Computed values

According to r2SCAN on r2SCAN+rVV10 geometries, a surface Co atom (bonded to 9 Co, and to 2 C of the adsorbate; 0.2 Å above the adsorbate-free surface's top heavy atom) beside intact adsorbed Mo(C6H6)2 on pristine Co(0001) (coverage 1.19 per nm²) (remark: partly dissociated, with a bond stretched by over 18%) has a Bader charge of Co (ground state) of 0.14 e, a Bader charge of Co (with the core hole, counting its charge) of 0.02 e, a local spin moment of Co (ground state) of 1.65 μB and a local spin moment of Co (with the core hole) of 0.33 μB.